crystal	method	remark	thermodynamic threshold energy at 0 K [eV]
the gas-phase dissociative ionization e⁻ + Ta(NtBu)(NEtMe)2 → Ta(NEtMe)2 + NtBu⁺ (rearranged) + 2 e⁻	PBE0-D3(BJ)//ωB97X-D3(BJ)	not checked against measurements	11.77